First-principles data

Calculations on an O atom (bonded to 1 In, 1 Ga and 1 Zn at 1.85 to 2.13 Å) in amorphous InGaZnO4 (defect-free, quenched sample 1) with r2SCAN with semicore states (remark: such values missed their lab check; a learned potential made the glass) yield a C_Q(¹⁷O) of 5.53 MHz.